* c-silicon, Au-Si pair (Au_Si–Si_i), charge -1, C3v symmetry, atom: the defect's Si, with 1 Au and 9 Si as neighbours: PBEsol at r2SCAN's lattice Einstein wavenumber ν̃_E in the stiffest direction with the remaining atoms held fixed (supercell of 64 sites, one k-point) 366 1/cm
* 4H-SiC (P63mc), F on C's site next to a vacancy of C, 4H polytype, charge +1, Cs symmetry, atom: the defect's F, with 1 Si as neighbours: RPBE at r2SCAN's lattice Einstein frequency along the stiffest axis (all other atoms fixed) 556 1/cm